First-principles data

formula & symmetry & system & method & remark & result \\
\hline
amorphous SiO2 of low density & - & one Cl2 molecule, at one cell's lowest site, centred 3.65 Å from the nearest atom of the undisturbed glass, closest contact Cl to O 2.79 Å & r2SCAN on r2SCAN+rVV10 geometries & not checked against measurements; the glass is a bond-switching model & solution energy (from the free gas, negative if bound) -0.25 eV \\
gaseous In(allyl)Me2 & - & name: (allyl)dimethylindium & binary-encounter-Bethe (BEB) theory on Hartree-Fock orbitals with an ωB97M-V threshold & not checked against measurements & total electron-impact ionization cross section at 10 eV 0.491 Å²; total electron-impact ionization cross section at 12 eV 1.32 Å²; total electron-impact ionization cross section at 15 eV 2.91 Å²; total electron-impact ionization cross section at 20 eV 6.78 Å²; total electron-impact ionization cross section at 30 eV 12.2 Å²; total electron-impact ionization cross section at 50 eV 16.8 Å² \\
initially bare CoSi2(111), ending in a Si-Co-Si trilayer, after adsorbing 16.4 F per nm² & - & surface unit cell of 1.10 nm² & r2SCAN+rVV10 & a rebuilt layer, which a real surface needn't reach; r2SCAN+rVV10's magnetism here may be an artefact & number of broken back bonds in the cell 16 \\
reaction Ta(N(CH3)2)3(NH)* → Ta(HN(CH3)2)(N(CH3)2)2N* on N-terminated ε-TaN(10-11) & - & - & optB88-vdW//rev-vdW-DF2 & the same calculation in rev-vdW-DF2 missed its lab check & activation barrier from the adsorbed reactant 1.37 eV \\
OH⁻-induced rupture of the Si–Cl bond of SiCl2(OH)-Cl in aqueous media & - & 3 added explicit waters, c(etchant) = 1 mol/L, along the associative path & LC-ωPBE-D3(BJ)/SMD//B3LYP-D4 & this method missed its lab check; the change with temperature is unreliable & log10 of the Eyring rate per bond in s⁻¹ (80 °C, 1 mol/L of etchant) 1.6 \\
TiN(111) with NH adsorbed at full coverage in the would-be N positions of the next layer & - & reaction N-H* + MoCl5 → N-MoCl4* + HCl, 0.93 nm² surface unit cell & optB88-vdW//r2SCAN+rVV10 & r2SCAN+rVV10 missed its lab check on barriers; a lower path may exist & transition-state energy (relative to the separated reactants) -0.57 eV \\
tetragonal (P42/nmc) Hf0.5Zr0.5O2 with Al on 3.12% of the cation sites, Sc on 3.12% of the cation sites and compensating vacancies on 1.56% of the O sites & - & stress-free, one quasi-random Hf15Zr15AlScO63 cell & r2SCAN+rVV10 & this method missed its lab check; the tetragonal cell is distorted, and is tetragonal only on average & mean static permittivity (at fixed strain) 37.1; lowest principal static permittivity (at fixed strain) 19.7; middle principal static permittivity (at fixed strain) 38.9; highest principal static permittivity (at fixed strain) 52.8 \\
cubic Al & No. 225 & unsupported (111) film with a thickness of 0.69 nm, made, 3 monolayers, 300 K, transport along [1-21] & PBEsol on rescaled r2SCAN geometries & not checked against measurements & ballistic conductance per width 11.4 G₀/nm; ballistic conductance per cross-sectional area 1.27 ×10¹⁵ S/m²; ratio to the bulk's ballistic conductance per area 0.844; ratio to the bulk's conductivity (at the same constant relaxation time) 0.705 \\
polar o-Hf0.5Zr0.5O2 with 6.25% of the cations replaced by Ga and 1.56% of the O sites left vacant as compensation & - & Hf15Zr15Ga2O63 SQS (one configuration), (111) film strained biaxially by -1%, collective polarization reversal, o-t-o path & HSE06 on r2SCAN+rVV10 geometries & not checked against measurements; the tetragonal structure is distorted & switching barrier 36.6 meV per formula unit \\
Ni_5 on single-layer WSe2 & - & minimum-energy piled-up or vertical arrangement & r2SCAN+rVV10 & - & shortest Ni-Ni distance within the cluster 2.22 Å; shortest distance to a surface Se atom 2.23 Å; net Bader charge on the cluster 0.49 e; net Hirshfeld spin moment on the cluster 2.3 μB; adhesion energy against the free cluster frozen in this shape (positive if bound) 4.03 eV \\
the aqueous cleavage of the Si-Si bond of Si(SiH3)F2-SiH3 (a cluster model of silicon) by water & - & 3 further explicit waters, in pure water, an alternative to the lowest path found, associative path & ωB97M-V/C-PCM//B3LYP-D4 & this method missed its lab check & Gibbs energy barrier at 25 °C (largest rise from the reactants or any minimum reached first) 96.1 kJ/mol \\
an O vacancy near the interface of Si4O5N2 on Si(001) & - & 0.3 Å into the amorphous Si4O5N2 from interface 1, total charge 0, reaction: Si-Si + NH3 → Si-NH2 + H-Si & HSE & one path at one site in one model; an end point may not be fully relaxed; the path dips below its start; not checked against measurements & reaction energy (final less initial state) -0.74 eV \\